First-principles data

crystal; space group; system; functional; remark; result
Al₂O₃ on the cation-terminated In₀.₅Ga₀.₅As(001) surface; -; "O atom (bonded to 3 Al at 1.72 to 1.88 Å; 3.5 Å from the defect's centre; 2.8 Å into the amorphous Al2O3 from the interface) at a Ga dangling bond (backed by two As and one O) with added F (charge 0; at the interface) in a stack"; HSE06; "one small model of the interface; the alloy is an ordered stand-in"; O IAO charge (ground state) -0.93 e
Al₂SbAs; P-4m2; Ta(Al), chemically ordered alloy; r2SCAN+rVV10 with HSE06 band edges; "spin-orbit coupling matters here, and is left out; less sure for a partly filled d or f shell"; "E(+1/0) - E_VBM 0.67 eV; E_CBM - E(+1/0) 0.66 eV"
In at the coincidence interface of Mo(110) with TiN(001); -; one solute atom per 0.84 nm², matched at 12:10 surface cells, rotated by 26.2°, TiN strained by -1.9% and -4.1%; RPBE; "the same calculation in r2SCAN missed its lab check; an idealized interface, with no sites tried inside the TiN; the fracture surfaces are metastable"; ΔW_sep per solute atom (Rice-Wang), solute on the TiN fracture surface, negative for embrittlement 0.36 eV
Ru₂Al₃; I4/mmm; W solute, chemical potentials bounded by the elemental phases or spontaneous vacancy formation, competing compounds not considered; r²SCAN; this method missed its lab check; "equilibrium E_a for Al-vacancy-assisted diffusion from the ground-state site, Ru-rich 3.50 eV; activation energy for Al-vacancy-mediated diffusion at equilibrium under Al-rich conditions, referenced to the most stable site 5.10 eV"